First-principles data

Compound, Case, Method, Platinum–carbon distance for the 4 closest carbon neighbors [Å], Stretching force constant between platinum and each of its 4 nearest carbon atoms [eV/Å²]
diamond (carbon), "substitutional Pt atom, net charge: -1, number of unpaired electrons: 3", r2SCAN, 1.88, 26.3